Calculated properties

alpha-WB
functional: PBE0
isotropic modulus of rigidity: 237 GPa
aggregate Young's modulus: 587 GPa
Poisson coefficient ν in the isotropic approximation: 0.239
C11: 630 GPa
C12: 250 GPa
C13: 238 GPa
measured: WB (β, orthorhombic Bf CrB-type, Cmcm): Young's modulus 608 GPa